{"formula": "Hf4SSe6Te", "sg": "P3m1, no. 156", "case": "I on the Se site (site 6 of 6), 1 in every 24 substituted", "xc": "r2SCAN+D3(BJ)-ATM", "energy of substitution [eV]": 0.72}
{"formula": "Hf3Sb", "sg": "P1", "case": "Sn substituting for Sb, 1 in 8", "xc": "DFT-HSE06", "remark": "doubtful: it includes the strain energy of another functional's geometry", "energy of substitution [eV]": 0.64}
{"formula": "Y6Sb5Se", "sg": "C2/m", "case": "Si substituting for Sb (site 2 of 3), 1 in 15", "xc": "PET-OMat-S (machine-learned potential)", "energy of substitution [eV]": 0.87}
{"formula": "NiB", "sg": "Cmcm", "case": "Ge substituting for Ni, 1 in 12", "xc": "DFT-PBEsol", "energy of substitution [eV]": 4.02}
{"formula": "BaTiO3", "sg": "C2221", "case": "S substituting for O (site 3 of 5), 1 in 18", "xc": "MACE-MPA-0 (machine-learned potential)", "remark": "doubtful", "energy of substitution [eV]": 3.44}
{"formula": "VTaGe", "sg": "P-62m, no. 189", "case": "Sn on the vanadium site, 1 in every 9 substituted", "xc": "SevenNet-l3i5 (machine-learned potential)", "energy of substitution [eV]": 1.70}
{"formula": "ordered Ge0.125Si0.875", "sg": "R-3m, no. 166", "case": "N on the Ge site, in-plane biaxial strain of +0.8%, (0001) orientation (pseudocubic {111}), 1-in-4 substitution", "xc": "DFT-PBEsol", "energy of substitution [eV]": 1.42}
{"formula": "NiRu3La2", "sg": "R-3m, no. 166", "case": "Hf on the La site, 1 in every 8 substituted", "xc": "MACE-MPA-0 (machine-learned potential)", "energy of substitution [eV]": -0.11}
{"formula": "Al3In2P2As3", "sg": "Cm, no. 8", "case": "Te on the P site (next to 4 Al), 1 in every 6 substituted", "xc": "DFT-r2SCAN", "energy of substitution [eV]": 1.35}
{"formula": "Ti2SiAs3", "sg": "P-4m2, no. 115", "case": "Ta on the Ti site, 1 in every 8 substituted", "xc": "DFT-HSE06", "remark": "doubtful: it includes the strain energy of another functional's geometry", "energy of substitution [eV]": 0.47}
{"formula": "In8N3As5", "sg": "I-4m2", "case": "Si substituting for As (site 1 of 2), 1 in 10", "xc": "r2SCAN+SOC", "remark": "doubtful: it includes the strain energy of another functional's geometry", "energy of substitution [eV]": 1.57}
{"formula": "Ti6CN2", "sg": "P42/mnm", "case": "P substituting for N, 1 in 8", "xc": "DFT-PBEsol", "energy of substitution [eV]": 3.11}
{"formula": "In2CuAu9", "sg": "P4/mmm, no. 123", "case": "Ga on the Au site (site 4 of 4), 1 in every 18 substituted", "xc": "DFT-r2SCAN", "energy of substitution [eV]": -0.12}
{"formula": "Al7Rh2Ru5", "sg": "P2/m, no. 10", "case": "Cu on the Ru site (site 2 of 3), 1 in every 10 substituted", "xc": "r2SCAN+SOC", "remark": "doubtful: it includes the strain energy of another functional's geometry", "energy of substitution [eV]": 0.21}
{"formula": "ScY3O6", "sg": "R-3, no. 148", "case": "Al on the Sc site (site 1 of 2), 1 in every 4 substituted", "xc": "DFT-r2SCAN", "energy of substitution [eV]": 1.54}
{"formula": "NiAs-type aluminum arsenide", "sg": "P6_3/mmc, no. 194", "case": "Ta on the Al site, 1 in every 18 substituted", "xc": "DFT-PBEsol", "energy of substitution [eV]": 0.38}